Simulation summary

Compound  Symmetry  Functional  Remark  Formation energy from the elements [eV atom⁻¹]
tetragonal ordered Mg0.2Zn0.8S  I-4  PBEsol+D3(BJ)  doubtful: it includes the strain energy of another functional's geometry  -0.99
tetragonal LaScPt2Zn  I-4m2  LDA  doubtful: it includes the strain energy of another functional's geometry  -0.93